Simulation summary

We ran optB86b-vdW on bilayer α-In₂Se₃ with AcBbA BcCaB stacking (tetrahedral sides facing each other) (under -2% biaxial strain, stacking listed bottom to top, anions in uppercase) (remark: not checked against measurements; a layer's own planes slip at some shifts, so it may keep its form only by symmetry) and found that its valence band maximum relative to the vacuum above is -6.303 eV and its conduction band minimum relative to the vacuum above is -5.807 eV.

When a 180°-twisted heterobilayer of PtSe₂ atop HfS₂ with the stacking sequence AbC AcB (stacking order: bottom → top, anions: uppercase, in-plane lattices: strained to match) is calculated with HSE06 on r²SCAN+rVV10 geometries (remark: not checked against measurements), the valence band maximum relative to the vacuum above (at Γ) is -6.017 eV, the share of the valence band maximum on layer 1 from the bottom is 0.00 %, the share of the valence band maximum on layer 2 from the bottom is 100 %, the conduction band minimum relative to the vacuum above (at M) is -4.941 eV, the share of the conduction band minimum on layer 1 from the bottom is 100 % and the share of the conduction band minimum on layer 2 from the bottom is 0.00 %.

When a 5-layer stack of WSe2 in AbA BcB CaC AcA BaB stacking (sites lettered from the bottom, anions in capitals) is calculated with rev-vdW-DF2 (remark: not checked against measurements), the valence band maximum relative to the vacuum above is -5.053 eV and the conduction band minimum relative to the vacuum above is -4.007 eV.

When 3L-MoS₂ in the AbA-BcB-CbC configuration (stacking listed bottom to top, anions in uppercase) is calculated with LDA (remark: not checked against measurements), the valence band maximum relative to the vacuum above is -5.517 eV and the conduction band minimum relative to the vacuum above is -4.567 eV.

When a monolayer of SnTe isostructural with SnS (initialized with a polar distortion and relaxed) is calculated with HSE06 on r²SCAN+rVV10 geometries (remark: not checked against measurements), the valence band maximum relative to the vacuum above (at 0.80 of the way from Γ to X) is -4.304 eV and the conduction band minimum relative to the vacuum above (at 0.83 of the way from Γ to Y) is -3.205 eV.

When a 5-layer stack of BN in Ab Ca Bc Ca Ab stacking (stacking listed bottom to top, anions in uppercase) is calculated with HSE06 on r²SCAN+rVV10 geometries (remark: not checked against measurements), the valence band maximum relative to the vacuum above (at 0.98 of the way from Γ to K) is -6.442 eV, the share of the valence band maximum on layer 1 from the bottom is 0.00 %, the share of the valence band maximum on layer 2 from the bottom is 4 %, the share of the valence band maximum on layer 3 from the bottom is 93 %, the share of the valence band maximum on layer 4 from the bottom is 4 % and the share of the valence band maximum on layer 5 from the bottom is 0.00 %.

When an antiparallel bilayer of WS2 in AbA BaB stacking (stacking listed bottom to top, anions in uppercase) is calculated with LDA (remark: not checked against measurements), the valence band maximum relative to the vacuum above is -5.513 eV and the conduction band minimum relative to the vacuum above is -4.194 eV.

When an In₂S₃ monolayer in the α-In₂Se₃ structural family (biaxial strain ε = -1%, relaxation started from a polar configuration, tetrahedrally coordinated metal below and octahedrally coordinated metal above) is calculated with GGA-PBEsol (remark: not checked against measurements; another form is lower than the polar one), the valence band maximum relative to the vacuum above is -6.975 eV and the conduction band minimum relative to the vacuum above is -5.770 eV.

When a parallel bilayer of H-MoTe2 in AbA BcB stacking (at +4% biaxial strain, sites lettered from the bottom, anions in capitals) is calculated with LDA (remark: not checked against measurements), the valence band maximum relative to the vacuum above is -4.760 eV and the conduction band minimum relative to the vacuum above is -4.491 eV.

When a bilayer of GaSe-type Ga2SSe (Se-Ga-Ga-S from the bottom) on H-MoTe2 in AbA BaaB stacking (stacking order: bottom → top, anions: uppercase, in-plane lattices: strained to match) is calculated with HSE06 on r²SCAN+rVV10 geometries (remark: not checked against measurements), the valence band maximum relative to the vacuum above (at K) is -5.466 eV, the share of the valence band maximum on layer 1 from the bottom is 100 %, the share of the valence band maximum on layer 2 from the bottom is 0.00 %, the conduction band minimum relative to the vacuum above (at K) is -4.118 eV, the share of the conduction band minimum on layer 1 from the bottom is 100 % and the share of the conduction band minimum on layer 2 from the bottom is 0.00 %.

We ran rev-vdW-DF2 with spin-orbit coupling on parallel-stacked bilayer InSe in the AbbA BccB configuration (under -4% biaxial strain, stacking listed bottom to top, anions in uppercase) (remark: not checked against measurements) and found that its valence band maximum relative to the vacuum above (at 0.17 of the way from Γ to M) is -5.993 eV, its share of the valence band maximum on layer 1 from the bottom is 45 %, its share of the valence band maximum on layer 2 from the bottom is 55 %, its conduction band minimum relative to the vacuum above (at Γ) is -4.491 eV, its share of the conduction band minimum on layer 1 from the bottom is 50 % and its share of the conduction band minimum on layer 2 from the bottom is 50 %.

When a 4-layer stack of GaSe in AbbA BccB CaaC AbbA stacking (stacking listed bottom to top, anions in uppercase) is calculated with optB86b-vdW (remark: not checked against measurements), the valence band maximum relative to the vacuum above is -5.427 eV and the conduction band minimum relative to the vacuum above is -4.320 eV.

We ran LDA on an AbbA BcA-stacked parallel HfS₂-on-GaS heterobilayer (stacking order: bottom → top, anions: uppercase, in-plane lattices: strained to match) (remark: not checked against measurements) and found that its valence band maximum relative to the vacuum above is -6.284 eV and its conduction band minimum relative to the vacuum above is -5.491 eV.

We ran r²SCAN+rVV10 on a 3-layer stack of MoSe2 in AbA BcB CaC stacking (sites lettered from the bottom, anions in capitals) (remark: not checked against measurements) and found that its valence band maximum relative to the vacuum above (at Γ) is -5.322 eV, its share of the valence band maximum on layer 1 from the bottom is 15 %, its share of the valence band maximum on layer 2 from the bottom is 58 %, its share of the valence band maximum on layer 3 from the bottom is 27 %, its conduction band minimum relative to the vacuum above (at 0.56 of the way from Γ to K) is -4.123 eV and its share of the conduction band minimum on layer 1 from the bottom is 37 %.

When a bilayer of α-In2Se3-type Ga2Se3 (fourfold side up) on α-In2Se3-type Ga2Se3 (fourfold side down) in AbBcA CaBbC stacking (stacking listed bottom to top, anions in uppercase) is calculated with HSE06 on r²SCAN+rVV10 geometries (remark: not checked against measurements), the valence band maximum relative to the vacuum above (at 0.32 of the way from Γ to M) is -5.267 eV, the share of the valence band maximum on layer 1 from the bottom is 50 %, the share of the valence band maximum on layer 2 from the bottom is 50 %, the conduction band minimum relative to the vacuum above (at Γ) is -3.559 eV, the share of the conduction band minimum on layer 1 from the bottom is 50 % and the share of the conduction band minimum on layer 2 from the bottom is 50 %.

When a 180°-twisted heterobilayer of PtS₂ atop HfS₂ with the stacking sequence AbC BaC (stacking order: bottom → top, anions: uppercase, in-plane lattices: strained to match) is calculated with r²SCAN+rVV10 (remark: not checked against measurements), the valence band maximum relative to the vacuum above (at 0.25 of the way from Γ to K) is -6.544 eV, the share of the valence band maximum on layer 1 from the bottom is 17 %, the share of the valence band maximum on layer 2 from the bottom is 83 %, the conduction band minimum relative to the vacuum above (at M) is -5.356 eV, the share of the conduction band minimum on layer 1 from the bottom is 99 % and the share of the conduction band minimum on layer 2 from the bottom is 1 %.